{"compound": "Ti3Co2Al3", "space_group": "P-62m", "method": "r²SCAN", "near-Fermi-level density of states (DOS, window half-width ≈ 0.4 eV) [states/eV per atom]": 0.531}
{"compound": "tetragonal TaV2W3", "space_group": "P4/mmm, no. 123", "system": "point defect Re_{W} (next to 8 V and 6 W), 1 in every 12 substituted", "method": "HSE", "near-Fermi-level density of states (DOS, window half-width ≈ 0.4 eV) [states/eV per atom]": 0.634}
{"compound": "half-Heusler MgPtSn", "system": "point defect v_{Pt}×, simulation box of 24 atoms", "method": "LDA (VWN)", "near-Fermi-level density of states (DOS, window half-width ≈ 0.4 eV) [states/eV per atom]": 0.436}
{"compound": "rhombohedral AgAl3Cu3", "space_group": "R3m, no. 160", "method": "r2SCAN+SOC", "near-Fermi-level density of states (DOS, window half-width ≈ 0.4 eV) [states/eV per atom]": 0.275}
{"compound": "trigonal NbS8Se2Sn4", "space_group": "P-3m1, no. 164", "method": "r2SCAN+rVV10", "near-Fermi-level density of states (DOS, window half-width ≈ 0.4 eV) [states/eV per atom]": 0.169}
{"compound": "hexagonal IrAl₃", "space_group": "P6₃/mmc", "system": "substitutional Bi impurity at the Ir site, with 25% bismuth", "method": "vdW-DF3-opt1", "near-Fermi-level density of states (DOS, window half-width ≈ 0.4 eV) [states/eV per atom]": 0.271}
{"compound": "cubic Ba2HfMoO6", "space_group": "Fm-3m, no. 225", "method": "optB88-vdW", "near-Fermi-level density of states (DOS, window half-width ≈ 0.4 eV) [states/eV per atom]": 0.431, "DOS spin polarization near E_F [%]": 28.78, "max. atomic spin moment m_s [Bohr magnetons]": 0.648}
{"compound": "MgZrRuRh", "space_group": "P4mm", "system": "neutral Zr-on-Rh antisite, 32-atom cell", "method": "GGA-PBEsol", "near-Fermi-level density of states (DOS, window half-width ≈ 0.4 eV) [states/eV per atom]": 0.445}